DFT results

HSE06 gives Ga on Al's site next to interstitial Cu in alpha-Al2O3 (R-3c) (charge 0, spin 1/2, about C3 symmetry, nucleus: Al with 6 O at 1.84 to 1.99 Å, 3.35 Å from the atom with the most spin, mean of 3 alike) (remark: this charge is never the stable one; the isotropic part lacks core polarization) a smallest-magnitude principal component of A(²⁷Al) of 3.71 MHz, an intermediate-magnitude principal value of the ²⁷Al hyperfine tensor of 4.06 MHz and a principal ²⁷Al hyperfine coupling of largest magnitude of 4.88 MHz.

HSE06 predicts that Ca on Al's site in wurtzite AlN (P63mc) (charge 0, spin 1/2, about Cs symmetry, nucleus: Al with 4 N at 1.86 to 1.94 Å, 1.94 Å from the atom with the most spin) (remark: the isotropic part lacks core polarization) has a smallest-magnitude principal component of A(²⁷Al) of -19.7 MHz, an intermediate-magnitude principal value of the ²⁷Al hyperfine tensor of -22.1 MHz and a principal ²⁷Al hyperfine coupling of largest magnitude of -23.0 MHz.